Relaxed structures from a DFT study of the ligand transfer O* + SOBr2 → O-SOBr* + Br*, which hands Br to a top Si atom (originally bonded to 4 O) on amorphous SiO2 with 1.4 free OH per nm²

They can include metastable forms and reference structures, such as a clean host or a free molecule. Learned potentials proposed many of the starting structures, and made any amorphous part.

A slab (Br2H8O59SSi29), relaxed in r2SCAN+rVV10 with the first 34 atoms held:
99
Lattice="12.0481 0 0 -0.1842 12.0409 0 0 0 27.5" pbc="T T F"
H 6.495 8.504 6
H 1.397 2.37 6.221
H 5.891 4.253 6.189
H 11.44 11.547 6.235
O 0.269 11.591 6.618
O 0.771 2.226 6.933
O 8.161 3.645 7.092
H 10.633 4.226 7.212
Si 6.606 3.958 7.436
Si 6.571 8.685 7.449
Si 0.771 0.764 7.654
O 7.192 10.182 7.743
H 2.94 4.14 7.884
Si 9.444 3.98 8.027
O 5.941 2.668 8.148
O 7.549 7.546 8.092
O 5.076 8.57 8.086
O 2.237 0.405 8.21
O 6.488 5.182 8.481
O 9.145 0.083 8.704
O 11.695 0.874 8.784
O 9.067 5.368 8.81
O 3.884 10.753 8.875
O 9.703 2.679 8.951
Si 7.654 6.183 8.968
Si 7.948 10.878 9
Si 3.326 0.06 9.347
Si 10.2 1.178 9.301
Si 4.285 9.267 9.312
O 8.806 9.659 9.647
O 2.968 8.441 9.835
O 6.863 11.426 10.101
O 5.329 9.28 10.562
O 2.308 11.819 10.685
Si 3.009 4.28 9.363
O 3.083 5.874 9.533
Si 5.361 2.488 9.629
O 4.484 1.139 9.655
O 4.372 3.692 10.02
O 1.782 3.612 10.214
O 6.688 2.568 10.54
O 7.373 6.415 10.544
Si 2.874 7.037 10.605
O 10.404 1.053 10.881
Si 9.165 9.51 11.245
O 1.42 6.786 11.285
O 10.644 10.058 11.567
O 9.181 3.202 11.707
O 4.109 7.119 11.664
Si 7.114 11.607 11.692
Si 7.704 2.528 11.771
O 11.817 3.112 11.845
Si 1.374 3.285 11.762
O 9.024 7.988 11.768
O 8.078 0.957 12.003
Si 10.478 2.227 11.994
Si 7.731 7.032 11.993
Si 5.048 8.427 11.955
O 8.068 10.373 12.079
Si 2.034 0.263 12.169
O 2.093 1.903 12.251
O 6.466 7.912 12.518
O 0.33 11.843 12.471
O 1.772 4.594 12.684
O 5.85 11.781 12.694
Si 1.201 6.133 12.755
Si 11.337 10.671 12.909
O 6.936 3.129 13.035
O 4.286 9.365 13.018
O 8.046 5.917 13.117
O 11.728 6.083 13.328
O 2.833 11.626 13.275
O 10.43 1.487 13.413
O 0.226 9.474 13.505
O 1.942 7.238 13.718
O 10.146 11.154 13.91
Si 3.606 10.413 14.042
Si 6.29 0.021 14.319
Si 9.401 0.479 14.334
Si 1.188 8.535 14.403
O 7.716 11.691 14.532
Si 7.312 2.756 14.571
Si 8.186 5.724 14.733
O 6.143 1.584 14.864
O 8.664 1.955 14.87
Si 11.361 6.305 14.916
O 2.448 9.526 14.869
O 4.85 11.129 14.9
O 9.76 6.084 15.084
O 7.609 4.25 15.202
O 0.071 7.728 15.359
H 7.415 7.689 15.467
O 7.247 6.749 15.561
Br 1.145 1.638 15.749
O -0.051 5.114 15.842
O 10.412 0.621 15.901
S 11.015 2.007 16.016
H 0.845 5.255 16.158
Br 10.899 2.4 18.188

A slab (Br2H8O59SSi29), relaxed in r2SCAN+rVV10 with the first 34 atoms held:
99
Lattice="12.0481 0 0 -0.1842 12.0409 0 0 0 27.5" pbc="T T F"
H 6.495 8.504 6
H 1.397 2.37 6.221
H 5.891 4.253 6.189
H 11.44 11.547 6.235
O 0.269 11.591 6.618
O 0.771 2.226 6.933
O 8.161 3.645 7.092
H 10.633 4.226 7.212
Si 6.606 3.958 7.436
Si 6.571 8.685 7.449
Si 0.771 0.764 7.654
O 7.192 10.182 7.743
H 2.94 4.14 7.884
Si 9.444 3.98 8.027
O 5.941 2.668 8.148
O 7.549 7.546 8.092
O 5.076 8.57 8.086
O 2.237 0.405 8.21
O 6.488 5.182 8.481
O 9.145 0.083 8.704
O 11.695 0.874 8.784
O 9.067 5.368 8.81
O 3.884 10.753 8.875
O 9.703 2.679 8.951
Si 7.654 6.183 8.968
Si 7.948 10.878 9
Si 3.326 0.06 9.347
Si 10.2 1.178 9.301
Si 4.285 9.267 9.312
O 8.806 9.659 9.647
O 2.968 8.441 9.835
O 6.863 11.426 10.101
O 5.329 9.28 10.562
O 2.308 11.819 10.685
Si 2.987 4.276 9.366
O 3.056 5.87 9.538
Si 5.356 2.497 9.63
O 4.487 1.14 9.658
O 4.353 3.691 10.016
O 1.761 3.602 10.219
O 7.376 6.422 10.543
O 6.674 2.616 10.552
Si 2.866 7.038 10.61
O 10.399 1.041 10.881
Si 9.157 9.521 11.248
O 1.42 6.796 11.304
O 10.63 10.079 11.586
O 9.193 3.193 11.719
O 4.113 7.116 11.658
Si 7.106 11.619 11.689
Si 7.703 2.546 11.776
Si 1.367 3.276 11.774
O 9.024 7.999 11.772
O 11.818 3.063 11.892
O 8.057 0.972 11.975
Si 10.466 2.19 12.019
Si 7.734 7.035 11.991
Si 5.049 8.424 11.952
O 8.07 10.392 12.085
Si 2.046 0.271 12.167
O 2.116 1.907 12.263
O 6.469 7.915 12.52
O 0.333 11.865 12.451
O 1.758 4.59 12.683
O 5.83 11.793 12.678
Si 1.201 6.131 12.773
Si 11.376 10.672 12.898
O 4.292 9.361 13.018
O 6.966 3.135 13.062
O 8.052 5.921 13.111
O 11.725 6.103 13.34
O 2.832 11.615 13.271
O 10.38 1.42 13.423
O 0.29 9.491 13.47
O 1.955 7.231 13.732
Si 3.613 10.41 14.041
O 10.246 11.135 14.009
Si 6.277 0.04 14.3
Si 9.364 0.515 14.405
Si 1.214 8.532 14.398
O 7.704 11.694 14.481
Si 7.338 2.764 14.601
Si 8.179 5.744 14.731
O 6.153 1.591 14.866
O 8.678 1.966 14.944
Si 11.357 6.348 14.928
O 2.468 9.522 14.879
O 4.852 11.137 14.893
O 9.747 6.131 15.087
O 7.623 4.269 15.215
H 7.27 7.702 15.316
O 0.047 7.791 15.339
O 7.216 6.77 15.533
Br 0.959 0.412 15.896
O 0.048 5.262 15.884
H 11.657 4.415 15.987
O 10.03 0.306 16.088
S 10.955 11.326 16.289
Br 10.968 11.267 18.513

A slab (Br2H8O59SSi29), relaxed in r2SCAN+rVV10 with the first 34 atoms held:
99
Lattice="12.0481 0 0 -0.1842 12.0409 0 0 0 27.5" pbc="T T F"
H 6.495 8.504 6
H 1.397 2.37 6.221
H 5.891 4.253 6.189
H 11.44 11.547 6.235
O 0.269 11.591 6.618
O 0.771 2.226 6.933
O 8.161 3.645 7.092
H 10.633 4.226 7.212
Si 6.606 3.958 7.436
Si 6.571 8.685 7.449
Si 0.771 0.764 7.654
O 7.192 10.182 7.743
H 2.94 4.14 7.884
Si 9.444 3.98 8.027
O 5.941 2.668 8.148
O 7.549 7.546 8.092
O 5.076 8.57 8.086
O 2.237 0.405 8.21
O 6.488 5.182 8.481
O 9.145 0.083 8.704
O 11.695 0.874 8.784
O 9.067 5.368 8.81
O 3.884 10.753 8.875
O 9.703 2.679 8.951
Si 7.654 6.183 8.968
Si 7.948 10.878 9
Si 3.326 0.06 9.347
Si 10.2 1.178 9.301
Si 4.285 9.267 9.312
O 8.806 9.659 9.647
O 2.968 8.441 9.835
O 6.863 11.426 10.101
O 5.329 9.28 10.562
O 2.308 11.819 10.685
Si 2.982 4.295 9.352
O 3.081 5.887 9.518
Si 5.341 2.504 9.635
O 4.484 1.141 9.651
O 4.331 3.693 10.007
O 1.74 3.652 10.201
O 6.592 2.643 10.646
O 7.4 6.398 10.556
Si 2.866 7.04 10.598
O 10.468 1.078 10.87
O 1.399 6.798 11.25
Si 9.106 9.524 11.279
O 9.169 3.247 11.533
O 4.086 7.123 11.673
O 10.521 10.168 11.727
Si 7.069 11.623 11.682
Si 7.735 2.516 11.756
Si 1.364 3.322 11.754
O 9.013 7.994 11.786
O 8.119 0.937 11.853
Si 10.453 2.301 11.92
O 11.807 3.165 11.879
Si 7.74 7.002 12.022
Si 5.051 8.418 11.954
O 7.95 10.336 12.084
Si 2.027 0.294 12.16
O 2.091 1.937 12.219
O 6.448 7.858 12.518
O 0.309 11.919 12.494
O 5.789 11.927 12.64
O 1.773 4.637 12.671
Si 1.183 6.181 12.733
O 4.31 9.388 13.007
Si 11.33 10.766 13.007
O 7.228 2.969 13.191
O 8.076 5.893 13.157
O 10.211 1.606 13.338
O 11.718 6.138 13.31
O 2.817 11.638 13.257
O 0.221 9.564 13.558
O 1.933 7.306 13.668
Si 3.609 10.436 14.02
O 10.253 11.34 14.138
Si 9.323 0.529 14.225
Si 6.255 0.081 14.276
O 4.784 4.551 14.253
O 7.69 11.721 14.309
Si 1.195 8.582 14.41
Si 7.52 2.65 14.754
Si 8.269 5.688 14.776
Si 11.417 6.343 14.922
O 2.47 9.552 14.863
O 4.847 11.174 14.861
O 6.246 1.575 14.987
S 3.579 4.764 15.021
O 9.826 6.089 15.116
O 8.811 1.749 15.245
O 7.826 4.169 15.289
O 0.088 7.777 15.353
O 7.38 6.747 15.607
Br 2.852 2.742 15.758
O 0.204 5.25 15.792
H 11.9 4.36 15.86
H 6.5 6.48 15.891
Br 4.232 5.696 17.015

A slab (Br2H8O59SSi29), relaxed in r2SCAN+rVV10 with the first 34 atoms held:
99
Lattice="12.0481 0 0 -0.1842 12.0409 0 0 0 27.5" pbc="T T F"
H 6.495 8.504 6
H 1.397 2.37 6.221
H 5.891 4.253 6.189
H 11.44 11.547 6.235
O 0.269 11.591 6.618
O 0.771 2.226 6.933
O 8.161 3.645 7.092
H 10.633 4.226 7.212
Si 6.606 3.958 7.436
Si 6.571 8.685 7.449
Si 0.771 0.764 7.654
O 7.192 10.182 7.743
H 2.94 4.14 7.884
Si 9.444 3.98 8.027
O 5.941 2.668 8.148
O 7.549 7.546 8.092
O 5.076 8.57 8.086
O 2.237 0.405 8.21
O 6.488 5.182 8.481
O 9.145 0.083 8.704
O 11.695 0.874 8.784
O 9.067 5.368 8.81
O 3.884 10.753 8.875
O 9.703 2.679 8.951
Si 7.654 6.183 8.968
Si 7.948 10.878 9
Si 3.326 0.06 9.347
Si 10.2 1.178 9.301
Si 4.285 9.267 9.312
O 8.806 9.659 9.647
O 2.968 8.441 9.835
O 6.863 11.426 10.101
O 5.329 9.28 10.562
O 2.308 11.819 10.685
Si 3.027 4.292 9.38
O 4.46 1.152 9.64
Si 5.362 2.471 9.625
O 2.98 5.877 9.633
O 4.424 3.721 10.013
O 1.822 3.58 10.207
O 6.697 2.348 10.536
O 7.335 6.414 10.536
Si 2.816 7.074 10.681
O 10.403 1.076 10.879
Si 9.13 9.453 11.26
O 1.397 6.94 11.471
O 9.11 3.206 11.592
O 11.778 3.252 11.695
O 4.078 7.133 11.708
O 10.582 10.032 11.654
Si 7.072 11.545 11.699
Si 7.697 2.458 11.77
Si 1.354 3.36 11.757
O 8.982 7.927 11.78
Si 10.478 2.336 11.9
Si 5.03 8.438 11.948
Si 7.659 6.996 12.014
O 7.996 10.296 12.072
Si 2.008 0.305 12.153
O 8.172 0.863 12.162
O 1.977 1.938 12.248
O 6.433 7.93 12.524
O 0.339 11.786 12.483
O 1.798 4.68 12.645
O 5.769 11.836 12.602
Si 1.129 6.178 12.898
O 4.249 9.436 12.917
O 6.882 3.006 13.005
Si 11.268 10.716 12.973
O 7.82 5.838 13.116
O 2.891 11.761 13.219
O 10.376 1.658 13.341
O 11.68 5.851 13.433
O 0.039 9.512 13.728
Si 9.142 0.587 13.914
Si 3.633 10.514 13.938
O 10.054 11.364 13.859
O 1.646 7.309 13.987
Si 6.029 12.029 14.26
H 11.372 2.674 14.386
O 7.611 11.656 14.382
Si 7.142 2.643 14.58
O 11.931 3.447 14.587
O 9.601 4.741 14.57
Si 1.215 8.774 14.555
Si 11.192 4.873 14.663
Si 8.108 5.352 14.655
O 8.558 1.886 14.809
O 2.515 9.7 14.777
O 5.995 1.503 14.851
O 4.856 11.083 14.862
O 7.149 4.13 15.208
O 7.908 6.544 15.707
H 8.611 7.178 15.895
O 0.622 8.573 16.105
Br 9.713 9.258 16.521
O 0.192 10.984 16.48
Br 11.699 5.7 16.632
S -0.067 9.671 17.021

A slab (Br2H8O59SSi29), relaxed in r2SCAN+rVV10 with the first 34 atoms held:
99
Lattice="12.0481 0 0 -0.1842 12.0409 0 0 0 27.5" pbc="T T F"
H 6.495 8.504 6
H 1.397 2.37 6.221
H 5.891 4.253 6.189
H 11.44 11.547 6.235
O 0.269 11.591 6.618
O 0.771 2.226 6.933
O 8.161 3.645 7.092
H 10.633 4.226 7.212
Si 6.606 3.958 7.436
Si 6.571 8.685 7.449
Si 0.771 0.764 7.654
O 7.192 10.182 7.743
H 2.94 4.14 7.884
Si 9.444 3.98 8.027
O 5.941 2.668 8.148
O 7.549 7.546 8.092
O 5.076 8.57 8.086
O 2.237 0.405 8.21
O 6.488 5.182 8.481
O 9.145 0.083 8.704
O 11.695 0.874 8.784
O 9.067 5.368 8.81
O 3.884 10.753 8.875
O 9.703 2.679 8.951
Si 7.654 6.183 8.968
Si 7.948 10.878 9
Si 3.326 0.06 9.347
Si 10.2 1.178 9.301
Si 4.285 9.267 9.312
O 8.806 9.659 9.647
O 2.968 8.441 9.835
O 6.863 11.426 10.101
O 5.329 9.28 10.562
O 2.308 11.819 10.685
Si 3.033 4.294 9.379
O 4.461 1.151 9.641
Si 5.364 2.47 9.626
O 2.994 5.879 9.626
O 4.428 3.721 10.014
O 1.828 3.586 10.207
O 6.701 2.347 10.537
O 7.347 6.408 10.54
Si 2.818 7.073 10.677
O 10.396 1.071 10.877
Si 9.124 9.458 11.259
O 1.394 6.928 11.457
O 9.117 3.208 11.593
O 10.573 10.055 11.643
O 11.789 3.237 11.685
O 4.075 7.136 11.709
Si 7.067 11.549 11.699
Si 7.7 2.465 11.77
Si 1.365 3.362 11.758
O 8.988 7.934 11.778
Si 10.484 2.333 11.892
Si 7.675 6.99 12.019
Si 5.034 8.435 11.952
Si 2.008 0.313 12.149
O 7.99 10.299 12.075
O 8.17 0.865 12.166
O 2.005 1.945 12.248
O 6.437 7.914 12.522
O 0.316 11.838 12.458
O 1.803 4.68 12.647
O 5.764 11.846 12.602
Si 1.132 6.181 12.894
O 4.259 9.431 12.934
Si 11.267 10.746 12.947
O 6.889 3.021 13.004
O 7.875 5.838 13.121
O 2.86 11.733 13.226
O 10.373 1.646 13.329
O 11.689 5.851 13.439
O 0.079 9.567 13.686
Si 9.134 0.589 13.907
O 10.058 11.361 13.877
O 1.654 7.33 13.959
Si 3.625 10.502 13.953
Si 6.207 0.004 14.26
H 11.309 2.672 14.34
O 7.606 11.663 14.385
O 11.9 3.419 14.549
Si 7.154 2.663 14.58
Si 1.206 8.78 14.552
O 9.638 4.824 14.692
Si 11.236 4.878 14.692
Si 8.125 5.394 14.686
O 6.004 1.522 14.85
O 8.566 1.895 14.803
O 2.515 9.69 14.811
O 4.845 11.103 14.863
O 7.175 4.148 15.21
O 7.856 6.603 15.699
H 8.534 7.284 15.807
O 10.091 8.388 15.768
O 0.495 8.613 16.043
S 11.093 9.222 16.404
Br -0.069 5.602 16.623
Br 11.146 8.69 18.614

A slab (Br2H8O59SSi29), relaxed in r2SCAN+rVV10 with the first 34 atoms held:
99
Lattice="12.0481 0 0 -0.1842 12.0409 0 0 0 27.5" pbc="T T F"
H 6.495 8.504 6
H 1.397 2.37 6.221
H 5.891 4.253 6.189
H 11.44 11.547 6.235
O 0.269 11.591 6.618
O 0.771 2.226 6.933
O 8.161 3.645 7.092
H 10.633 4.226 7.212
Si 6.606 3.958 7.436
Si 6.571 8.685 7.449
Si 0.771 0.764 7.654
O 7.192 10.182 7.743
H 2.94 4.14 7.884
Si 9.444 3.98 8.027
O 5.941 2.668 8.148
O 7.549 7.546 8.092
O 5.076 8.57 8.086
O 2.237 0.405 8.21
O 6.488 5.182 8.481
O 9.145 0.083 8.704
O 11.695 0.874 8.784
O 9.067 5.368 8.81
O 3.884 10.753 8.875
O 9.703 2.679 8.951
Si 7.654 6.183 8.968
Si 7.948 10.878 9
Si 3.326 0.06 9.347
Si 10.2 1.178 9.301
Si 4.285 9.267 9.312
O 8.806 9.659 9.647
O 2.968 8.441 9.835
O 6.863 11.426 10.101
O 5.329 9.28 10.562
O 2.308 11.819 10.685
Si 3.023 4.291 9.38
O 4.459 1.153 9.64
Si 5.36 2.473 9.625
O 2.974 5.876 9.634
O 4.42 3.722 10.012
O 1.819 3.578 10.207
O 6.691 2.356 10.544
O 7.323 6.422 10.53
Si 2.817 7.075 10.681
O 10.407 1.076 10.879
Si 9.128 9.448 11.262
O 1.4 6.944 11.477
O 9.111 3.203 11.59
O 11.776 3.253 11.705
O 4.079 7.133 11.707
O 10.581 10.022 11.664
Si 7.074 11.544 11.699
Si 7.698 2.453 11.773
Si 1.353 3.358 11.758
O 8.976 7.92 11.778
Si 10.477 2.332 11.903
Si 5.028 8.44 11.947
Si 7.647 6.998 12.008
O 7.996 10.293 12.072
Si 2.007 0.301 12.154
O 8.174 0.86 12.157
O 1.973 1.935 12.249
O 6.43 7.936 12.527
O 0.341 11.776 12.485
O 1.801 4.678 12.644
O 5.772 11.836 12.604
Si 1.135 6.177 12.901
O 4.245 9.44 12.913
O 6.898 2.996 13.021
Si 11.273 10.704 12.981
O 7.774 5.813 13.087
O 2.891 11.762 13.223
O 10.376 1.654 13.345
O 11.682 5.847 13.425
O 0.044 9.501 13.734
Si 9.152 0.577 13.927
Si 3.632 10.514 13.939
O 10.063 11.357 13.871
O 1.647 7.299 14
Si 6.034 12.024 14.261
H 11.408 2.668 14.404
O 7.616 11.649 14.38
O 9.595 4.679 14.492
Si 7.158 2.63 14.594
O 11.953 3.453 14.599
Si 11.178 4.862 14.636
Si 8.121 5.332 14.606
Si 1.219 8.767 14.569
O 8.57 1.87 14.833
O 2.521 9.693 14.778
O 6.006 1.496 14.863
O 4.858 11.079 14.862
O 7.17 4.125 15.218
O 8.018 6.625 15.553
O 0.641 8.57 16.122
H 8.652 6.773 16.261
O 0.239 10.997 16.451
Br 11.569 5.722 16.623
Br 9.778 9.266 16.604
S -0.018 9.701 17.036

A slab (Br2H8O59SSi29), relaxed in r2SCAN+rVV10 with the first 34 atoms held:
99
Lattice="12.0481 0 0 -0.1842 12.0409 0 0 0 27.5" pbc="T T F"
H 6.495 8.504 6
H 1.397 2.37 6.221
H 5.891 4.253 6.189
H 11.44 11.547 6.235
O 0.269 11.591 6.618
O 0.771 2.226 6.933
O 8.161 3.645 7.092
H 10.633 4.226 7.212
Si 6.606 3.958 7.436
Si 6.571 8.685 7.449
Si 0.771 0.764 7.654
O 7.192 10.182 7.743
H 2.94 4.14 7.884
Si 9.444 3.98 8.027
O 5.941 2.668 8.148
O 7.549 7.546 8.092
O 5.076 8.57 8.086
O 2.237 0.405 8.21
O 6.488 5.182 8.481
O 9.145 0.083 8.704
O 11.695 0.874 8.784
O 9.067 5.368 8.81
O 3.884 10.753 8.875
O 9.703 2.679 8.951
Si 7.654 6.183 8.968
Si 7.948 10.878 9
Si 3.326 0.06 9.347
Si 10.2 1.178 9.301
Si 4.285 9.267 9.312
O 8.806 9.659 9.647
O 2.968 8.441 9.835
O 6.863 11.426 10.101
O 5.329 9.28 10.562
O 2.308 11.819 10.685
Si 3.025 4.292 9.378
O 4.46 1.152 9.64
Si 5.36 2.472 9.626
O 2.986 5.877 9.624
O 4.42 3.72 10.013
O 1.818 3.581 10.203
O 6.687 2.355 10.549
O 7.316 6.424 10.528
Si 2.816 7.072 10.674
O 10.408 1.077 10.879
Si 9.13 9.444 11.263
O 1.391 6.928 11.453
O 9.108 3.204 11.585
O 11.771 3.261 11.698
O 4.073 7.133 11.707
O 10.588 10 11.678
Si 7.077 11.545 11.699
Si 7.697 2.456 11.775
Si 1.349 3.361 11.752
O 8.968 7.918 11.777
Si 10.476 2.338 11.899
Si 5.018 8.442 11.949
Si 7.636 7 12.007
O 8.004 10.298 12.071
Si 2.005 0.3 12.152
O 8.175 0.862 12.159
O 1.959 1.933 12.242
O 6.423 7.943 12.527
O 0.344 11.763 12.489
O 1.805 4.676 12.638
O 5.774 11.834 12.605
Si 1.145 6.179 12.891
O 4.228 9.438 12.915
O 6.904 2.998 13.027
Si 11.274 10.694 12.991
O 7.759 5.816 13.085
O 2.892 11.772 13.224
O 10.377 1.657 13.34
O 11.702 5.862 13.445
O 0.045 9.519 13.788
Si 9.154 0.58 13.923
Si 3.63 10.521 13.942
O 10.069 11.362 13.875
O 1.686 7.317 13.954
Si 6.038 12.026 14.263
H 11.411 2.676 14.391
O 9.6 4.662 14.439
O 7.62 11.649 14.378
Si 7.168 2.633 14.601
O 11.962 3.455 14.59
Si 11.178 4.861 14.638
Si 8.135 5.33 14.594
Si 1.235 8.753 14.582
O 8.578 1.868 14.837
O 2.51 9.723 14.796
O 6.016 1.497 14.868
O 4.859 11.084 14.861
O 7.188 4.128 15.224
O 8.07 6.635 15.527
O 0.704 8.439 16.112
H 8.628 6.722 16.305
Br 11.497 5.691 16.645
Br 9.929 9.354 16.67
S 0.137 9.415 17.255
O 0.27 8.684 18.484

A slab (Br2H8O59SSi29), relaxed in r2SCAN+rVV10 with the first 34 atoms held:
99
Lattice="12.0481 0 0 -0.1842 12.0409 0 0 0 27.5" pbc="T T F"
H 6.495 8.504 6
H 1.397 2.37 6.221
H 5.891 4.253 6.189
H 11.44 11.547 6.235
O 0.269 11.591 6.618
O 0.771 2.226 6.933
O 8.161 3.645 7.092
H 10.633 4.226 7.212
Si 6.606 3.958 7.436
Si 6.571 8.685 7.449
Si 0.771 0.764 7.654
O 7.192 10.182 7.743
H 2.94 4.14 7.884
Si 9.444 3.98 8.027
O 5.941 2.668 8.148
O 7.549 7.546 8.092
O 5.076 8.57 8.086
O 2.237 0.405 8.21
O 6.488 5.182 8.481
O 9.145 0.083 8.704
O 11.695 0.874 8.784
O 9.067 5.368 8.81
O 3.884 10.753 8.875
O 9.703 2.679 8.951
Si 7.654 6.183 8.968
Si 7.948 10.878 9
Si 3.326 0.06 9.347
Si 10.2 1.178 9.301
Si 4.285 9.267 9.312
O 8.806 9.659 9.647
O 2.968 8.441 9.835
O 6.863 11.426 10.101
O 5.329 9.28 10.562
O 2.308 11.819 10.685
Si 2.942 4.311 9.371
O 4.468 1.156 9.649
Si 5.321 2.521 9.628
O 2.955 5.898 9.603
O 4.317 3.721 9.989
O 1.72 3.663 10.24
O 7.32 6.413 10.532
O 6.565 2.644 10.647
Si 2.819 7.077 10.672
O 10.481 1.102 10.873
Si 9.13 9.478 11.29
O 1.398 6.943 11.447
O 9.129 3.256 11.532
Si 7.715 2.491 11.743
O 4.08 7.135 11.703
Si 7.108 11.602 11.67
O 8.138 0.924 11.811
Si 1.315 3.379 11.798
O 8.969 7.933 11.763
O 10.557 10.056 11.829
Si 10.427 2.33 11.922
O 11.757 3.222 11.881
Si 5.04 8.436 11.94
Si 7.654 6.989 12.003
O 7.992 10.323 12.08
Si 2.04 0.328 12.159
O 2.022 1.97 12.237
O 6.437 7.926 12.536
O 0.362 11.841 12.519
O 5.832 11.881 12.634
O 1.678 4.699 12.73
Si 1.081 6.234 12.883
O 4.279 9.453 12.908
O 7.782 5.803 13.096
Si 11.36 10.735 13.09
O 7.185 2.87 13.188
O 2.927 11.773 13.233
O 10.202 1.638 13.344
O 11.553 6.112 13.284
O 0.257 9.586 13.773
Si 3.722 10.546 13.94
O 1.713 7.313 13.959
O 10.292 11.388 14.173
Si 6.322 0.007 14.259
Si 9.354 0.568 14.252
O 7.753 11.706 14.3
Si 1.381 8.772 14.595
Si 7.917 5.411 14.692
Si 10.791 6.158 14.727
Si 7.374 2.546 14.769
O 9.529 5.171 14.822
O 2.667 9.714 14.851
O 4.969 11.087 14.856
O 6.167 1.455 14.992
Br 9.896 8.184 15.059
O 8.748 1.776 15.242
O 7.264 4.049 15.332
H 7.453 7.447 15.462
O 7.219 6.53 15.618
O 11.9 5.799 15.833
O 0.882 8.429 16.142
H 11.823 6.165 16.723
O -0.157 10.498 17.017
S 0.701 9.403 17.393
Br 11.478 7.862 18.628
